Nb3CN2 (Pmmn) was studied in PBE, where its enthalpy of formation equals -0.88 eV/atom.
Within PBEsol, Na2TaNbO6 (C2) (remark: doubtful: it includes the strain energy of another functional's geometry) is found to have an enthalpy of formation of -2.67 eV/atom.